DFT results

Within r2SCAN molecular dynamics, one impact of a neutral 25 eV Ar atom on β-phase Si3N4(0001) bearing NH2 and NH at 6.0 and 6.0 per nm², after addition of HCl at 5.3 per nm² (incident normal to the surface, aimed at a point 0.1 Å from the highest Si atom, on a line 1.22 Å from H 4.1 Å above the top and 0.33 Å from H 3.1 Å above the top, slab at 0 K, at the time of maximum force acting on the projectile) (remark: one trajectory, not a mean) is found to have a total force on the impinging particle of 17.0 eV/Å, a distance between the projectile and the nearest H atom of 1.65 Å and a projectile position along the inward surface normal, with the highest host atom as zero of -4.41 Å.